DFT results

Calculations on Pd5Sn2 (space group Cccm) with r2SCAN yield an electric field gradient V_zz at Sn of -9.16 ×10²¹ V/m² and an EFG asymmetry parameter η at the Sn site of 0.38.